Calculated properties

[a collision-limit estimate on CCSD(T)//PBE0-D3(BJ)] gas-phase reaction Hf(OMe)3(SMe) → Hf(OMe)3 + SMe (remark: not checked against measurements): log₁₀ of the upper-bound high-pressure-limit rate coefficient in s⁻¹ at 200 °C = -21.9, log₁₀ of the upper-bound high-pressure-limit rate coefficient in s⁻¹ at 300 °C = -14.7, log₁₀ of the upper-bound high-pressure-limit rate coefficient in s⁻¹ at 400 °C = -9.6
[r²SCAN+rVV10] 6-coordinate surface site on α-AlF3(01-12), top Al atom (originally bonded to 6 F) carrying 1 Cl (the surface has 1 F fewer), surface area of 1.92 nm² per cell: Bader atomic charge of Al = 2.63 e, outward atomic displacement of Al = 0.00 angstrom, bond length from the Al atom to its nearest bonded surface atom = 1.83 angstrom, no. of Al-surface bonds left = 5